Q: What does RPBE//rev-vdW-DF2 give for CHCHCHC on Al/Sc-terminated Al₃Sc(111) (remark: the same calculation in rev-vdW-DF2 missed its lab check)?
A: The ΔEf [CH₄(g)/H₂(g) reference] is 5.60 eV.

Task: estimate the DD-RSH-CAM result for a Sn-for-Ti substitution in rutile TiO₂ (remark: not converged with the cell's size).
Answer: 300 K emission peak width (FWHM) for capture of a CBM electron by the +1 charge state 0.73 eV

Q: What does RPBE//rev-vdW-DF2 give for the reaction CH3C(C)CH3* → CH3C(C)CH2* + H* on Al-terminated γ-TiAl(110) (remark: not checked against measurements)?
A: The ΔE_rxn (species adsorbed separately) is -0.05 eV.

Q: What does r²SCAN ΔSCF on r²SCAN+rVV10 geometries give for a C atom (in C3H5O2; bonded to 2 H and 2 C) of reacted EtCOOH (split into C3H5O2 (on Ta) and H (on Ta)) on adsorbate-free cubic-phase TaN(100) with structural distortion (0.65 nm⁻² coverage) (remark: not checked against measurements; the thin slab distorts; the surface is metastable, as it has a lower form; the slab is probably too thin, so it may be 0.4 eV off; other products may be lower)?
A: The initial-state part of the C 1s shift (relative to C bonded to 2 H and 2 C in gaseous EtCOOH, after adding the adsorbate-free surface's work function) is -0.03 eV.

Task: estimate the DFT-LDA result for wurtzite Al₀.₆₇Sc₀.₃₃N co-doped with Zn (4.17% of cation sites) and Ti (4.17% of cation sites) (σ = 0, single SQS configuration, Al₂₈Sc₁₆Ti₂Zn₂N₄₈).
Answer: clamped static relative permittivity perpendicular to the c axis 10.27 and static dielectric tensor component ε33 at fixed strain 15.28

Task: estimate the HSE result for Sb at a substitutional site paired with the C interstitial in Si (charge +2, spin 1/2, about Cs symmetry, nucleus: Si with 1 C at 1.85 Å and 3 Si at 2.34 to 2.43 Å, 1.85 Å from the atom with the most spin).
Answer: spin-up minus spin-down electron count in the atom's Voronoi cell 0.016 electrons, l = 0 projected spin population in the atom's PAW sphere -0.004 electrons, site-projected net spin of p character (PAW sphere) -0.006 electrons and d-orbital spin population in the atom's PAW sphere 0.011 electrons

Task: estimate the r²SCAN result for Pd5InP (P4/mmm) (r2SCAN structure).
Answer: average Fermi velocity 7.10 ×10⁵ m/s

Q: What does HSE06 at r²SCAN's lattice give for the H interstitial in rutile GeO₂ (P4₂/mnm) (charge +1, Cs symmetry, local vibrational mode: the 2nd highest of 4, a bend or wag of H across its bond to O)?
A: The harmonic frequency ω is 1263 cm⁻¹.

Q: What does optB88-vdW//rev-vdW-DF2 give for CCCC* → 2 C2* on Si-terminated TaSi₂(10-12) (remark: not checked against measurements)?
A: The ΔE_rxn (species adsorbed separately) is 0.94 eV.

Task: estimate the CCSD(T)//ωB97X-D3(BJ) result for gaseous AlH2(NH2) (name: amidodihydridoaluminium) (remark: not checked against measurements; the ion is at best metastable).
Answer: AEA -0.18 eV and vertical photodetachment energy of the anion 0.47 eV

Q: What does RPBE ΔSCF on r²SCAN+rVV10 geometries give for a Cl atom (in Cl4Mo; bonded to Mo, and to Ru of the surface; one of 2 alike) of reacted MoCl5 (split into Cl4Mo (on Al and Ru) and Cl (on Al and Ru)) on bare RuAl(110) (coverage 1.00 per nm²) (remark: not checked against measurements; other products may be lower)?
A: The Cl 2p3/2 XPS chemical shift referenced to Cl bonded to H in the free HCl molecule after addition of the adsorbate-free surface's work function is -4.25 eV.

Task: estimate the RPBE on rescaled r²SCAN geometries result for a free-standing 0.7 nm thick (110) film of Ta (Im-3m) (3 atomic layers, with 6.5 O atoms/nm² adsorbed in an ordered layer on the top face) (remark: this method missed its lab check on elements' work functions).
Answer: average work function of the top and bottom surfaces 4.62 eV